Calculated properties

Within HSE06, Sn2PbZnSeTe3 (Amm2, no. 38) is found to have an energy of mixing from Pb3ZnSeTe3 and Sn3ZnSeTe3 in the Amm2 structure of -2.738 meV/atom.

Within r2SCAN+rVV10, SnPb2ZnSeTe3 (Pm) (remark: doubtful: it includes the strain energy of another functional's geometry) is found to have an energy of mixing from Pb3ZnSeTe3 and Sn3ZnSeTe3 in the Amm2 structure of -1.204 meV/atom.